Calculated properties

## GaRhF₆ (gallium rhodium fluoride) (R-3, no. 148)
r²SCAN results
mean phonon frequency ⟨ω⟩ for Ga atoms: 255 cm⁻¹
mean phonon frequency ⟨ω⟩ for Rh atoms: 262 cm⁻¹
mean phonon frequency ⟨ω⟩ for F atoms: 347 cm⁻¹

## Ba2GeSe2S2 (P21/m)
r2SCAN+rVV10 results
mean phonon frequency ⟨ω⟩ for Ba atoms: 82 cm⁻¹
mean phonon frequency ⟨ω⟩ for Ge atoms: 212 cm⁻¹
mean phonon frequency ⟨ω⟩ for Se atoms: 118 cm⁻¹
mean phonon frequency ⟨ω⟩ for S atoms: 233 cm⁻¹